When an Al atom (in C4H10AlO; bonded to O and C, and to 3 O of the surface) of the adsorbed product of the step O-H* + AlMe2(OiPr) → O-AlMe(OiPr)* + CH4 on hydroxylated α-Al2O3(0001), with 15.3 bridging OH per nm² (coverage 0.73 per nm²) is calculated with r²SCAN ΔSCF on r²SCAN+rVV10 geometries (remark: its lab check passed, but had no case like this; the product may have lower forms), the Al 2p3/2 BE shift from the substrate signal is 0.01 eV, the initial-state component of the Al 2p3/2 binding energy shift with respect to the substrate line is -0.20 eV and the ΔBE_final(Al 2p3/2) vs. substrate peak is 0.21 eV.